Computed values

* elemental silicon, substitutional gold (Au_{Si}), charge 0, spin 1/2, about C1 symmetry, nucleus: Si with 3 Si at 2.30 to 2.39 Å and 1 Au at 2.41 Å, 3.82 Å from the atom with the most spin: PBEsol on HSE06 geometries (remark: not the lowest state that a search found; the ground state is unsure; rough, as it's sensitive to the k-mesh; the isotropic part lacks core polarization) isotropic ²⁹Si hyperfine coupling a 9.48 MHz, axial ²⁹Si hyperfine coupling b (A∥ = a + 2b) 1.57 MHz